Computed values

## InGaZnO4 (P2/m), fluorine substituting for oxygen, Ga and Zn ordered in rows, charge +1, Cs symmetry
HSE06 at r2SCAN's lattice results
F-Zn bond distance at the defect site: 2.150 Å